First-principles data

YMnCo3B [P6/mmm], (11-22) surface by r2SCAN => adsorption energy of COOH by r2SCAN -2.35 eV, adsorption energy of HCOO by r2SCAN -3.44 eV, adsorption energy of COOH less that of HCOO by r2SCAN 1.097 eV
(122)-oriented orthorhombic intermetallic MnFeCo₆ surface [Amm2] by r2SCAN => adsorption energy of COOH by r2SCAN -1.46 eV